According to DFT-r2SCAN, antimony incorporated on the magnesium sublattice (Sb$_\text{Mg}$) in B1 MgSe (1 in 27) has a net spin moment of the cell of 0.983 μB and a largest spin moment on one atom of 0.322 μB.